{"compound": "wurtzite AlN", "space_group": "P63mc", "system": "Sb on N's site, in its lowest form at each charge", "method": "HSE06", "remark": "not checked against measurements", "Ω_rel at q = 0 [Å³]": 24.0, "biaxial strain coefficient of the formation energy, (001) plane, tensile strain positive, charge state q = 0 [meV/%]": -485, "∂E_form/∂ε for [100] uniaxial loading with free lateral relaxation, tensile strain positive, charge 0 [meV/%]": -172}
{"compound": "wurtzite ZnO", "space_group": "P63mc", "system": "interstitial Cr, in the lowest form on its migration path", "method": "HSE06", "remark": "not checked against measurements", "ΔV_rel (q = +3, EF = EV) [Å³]": 17.1, "relaxation volume of the defect with charge +3, electron chemical potential at the CBM [Å³]": 24.9}
{"compound": "alpha-Al2O3", "system": "gallium interstitial (Ga_i), at the global minimum of its migration energy profile", "method": "GGA-PBEsol", "remark": "a rival form or path lies close; not checked against measurements", "ΔV_rel (q = +1, EF = EV) [Å³]": 22.5, "relaxation volume of the defect with charge +1, electron chemical potential at the CBM [Å³]": 30.7}
{"compound": "4H-SiC", "system": "nitrogen interstitial (N_i), global-minimum configuration found for each charge state", "method": "r²SCAN", "remark": "not checked against measurements", "Ω_rel at q = 0 [Å³]": 11.5, "biaxial strain coefficient of the formation energy, (001) plane, tensile strain positive, charge state q = 0 [meV/%]": -332, "strain sensitivity of the defect formation energy under [100] uniaxial tensile stress, signed minimum over orientations (q = 0) [meV/%]": -189, "dE_f/dε for uniaxial stress ∥ [100] (ε > 0 in tension, q = 0, max. over orientations) [meV/%]": -21}
{"compound": "diamond cubic Si", "space_group": "Fd-3m", "system": "interstitial Nb, in its lowest form at each charge", "method": "DD-r2SCAN", "ΔV_rel (q = -1, EF = EV) [Å³]": 5.0, "relaxation volume of the defect with charge -1, electron chemical potential at the CBM [Å³]": 7.7, "strain derivative of the defect formation energy, dE_f/dε, for biaxial tension in the (001) plane, q = -1, EF at the VBM [meV/%]": -39, "strain sensitivity of the charged-state formation energy at the VBM, q = -1, uniaxial tensile stress along [110], signed per unit tensile strain [meV/%]": -18}
{"compound": "monoclinic Ga2O3", "system": "helium interstitial (He_i), at the global minimum of its migration energy profile", "method": "HSE06", "remark": "not checked against measurements", "Ω_rel at q = 0 [Å³]": 4.9}
{"compound": "Ge", "system": "substitutional yttrium atom (Y_Ge), global-minimum configuration found for each charge state", "method": "r²SCAN", "ΔV_rel (q = -1, EF = EV) [Å³]": 11.5, "relaxation volume of the defect with charge -1, electron chemical potential at the CBM [Å³]": 4.0, "strain derivative of the defect formation energy, dE_f/dε, for biaxial tension in the (001) plane, q = -1, EF at the VBM [meV/%]": -67, "strain sensitivity of the defect formation energy under [110] uniaxial tensile stress, signed minimum over orientations (q = -1, Fermi level at VBM) [meV/%]": -58, "strain coefficient of the formation energy (tension positive) for uniaxial loading along [110] with free lateral relaxation, most positive over orientations, charge -1, Fermi level at EV [meV/%]": -8}
{"compound": "diamond (C)", "system": "arsenic-aluminum pair (As_C–Al_C), global-minimum configuration found for each charge state", "method": "r²SCAN", "remark": "the pair may not be bound", "ΔV_rel (q = +1, EF = EV) [Å³]": 19.1, "relaxation volume of the defect with charge +1, electron chemical potential at the CBM [Å³]": 19.9, "strain derivative of the defect formation energy, dE_f/dε, for biaxial tension in the (001) plane, q = +1, EF at the VBM [meV/%]": -958, "strain sensitivity of the defect formation energy under [110] uniaxial tensile stress, signed minimum over orientations (q = +1, Fermi level at VBM) [meV/%]": -589, "strain coefficient of the formation energy (tension positive) for uniaxial loading along [110] with free lateral relaxation, most positive over orientations, charge +1, Fermi level at EV [meV/%]": -356}
{"compound": "Au", "system": "substitutional magnesium atom (Mg_Au)", "method": "GGA-PBEsol", "remark": "this method missed its lab check", "defect relaxation volume [Å³]": -0.4, "slope of the defect formation energy versus biaxial strain in the (111) plane (tensile positive) [meV/%]": 3, "strain coefficient of the formation energy for uniaxial stress along [100], tension positive [meV/%]": 0}
{"compound": "β-Si3N4", "system": "chromium interstitial (Cr_i), at the global minimum of its migration energy profile", "method": "r²SCAN", "remark": "not checked against measurements", "ΔV_rel (q = +1, EF = EV) [Å³]": 3.3, "relaxation volume of the defect with charge +1, electron chemical potential at the CBM [Å³]": 5.6}
{"compound": "intermetallic Al4Ca", "space_group": "I4/mmm", "system": "aluminum vacancy defect (v_Al), Al site, Wyckoff 4e", "method": "r²SCAN", "defect relaxation volume (180-site supercell) [Å³]": -17.1, "vacancy-to-nearest-Al distance [Å]": 2.25}
{"compound": "Ta", "space_group": "Im-3m", "system": "substitutional silicon atom (Si_Ta)", "method": "r²SCAN", "defect relaxation volume (216-site supercell) [Å³]": -5.1, "d_min(defect–Ta) [Å]": 2.84, "Bader charge of the Si defect atom [e]": -1.13}
{"compound": "bixbyite In2O3", "space_group": "Ia-3", "system": "Rh on In's site, in its lowest form at each charge", "method": "r²SCAN", "remark": "not checked against measurements", "Ω_rel at q = 0 [Å³]": -6.3, "biaxial strain coefficient of the formation energy, (001) plane, tensile strain positive, charge state q = 0 [meV/%]": 66, "strain sensitivity of the defect formation energy under [110] uniaxial tensile stress, signed minimum over orientations (q = 0) [meV/%]": 18, "dE_f/dε for uniaxial stress ∥ [110] (ε > 0 in tension, q = 0, max. over orientations) [meV/%]": 26}
{"compound": "cubic ZnS", "system": "vacancy-vacancy pair (v_S–v_S), global-minimum configuration found for each charge state", "method": "r²SCAN", "remark": "not checked against measurements", "Ω_rel at q = 0 [Å³]": -31.6, "minimum dE_f/dε over defect orientations for biaxial tensile strain in the (001) plane, charge state 0 [meV/%]": 106, "(dE_f/dε_∥)_max over orientations, (001) biaxial strain, tension positive, q = 0 [meV/%]": 134, "strain sensitivity of the defect formation energy under [110] uniaxial tensile stress, signed minimum over orientations (q = 0) [meV/%]": 36, "dE_f/dε for uniaxial stress ∥ [110] (ε > 0 in tension, q = 0, max. over orientations) [meV/%]": 100}
{"compound": "TiAl3", "space_group": "I4/mmm", "system": "Cl migration by the interstitial mechanism, at the highest saddle for diffusion in three dimensions, Cl next to 3 Al and 2 Ti, host Al displaced off the lattice sites", "method": "r²SCAN", "remark": "rough, from a coarse k-mesh", "defect relaxation volume [Å³]": 24.8}
{"compound": "B1 TiC", "system": "copper replacing titanium (Cu_Ti)", "method": "RPBE", "remark": "not checked against measurements", "defect relaxation volume [Å³]": -0.4, "slope of the defect formation energy versus biaxial strain in the (001) plane (tensile positive) [meV/%]": 9, "strain coefficient of the formation energy for uniaxial stress along [100], tension positive [meV/%]": 3}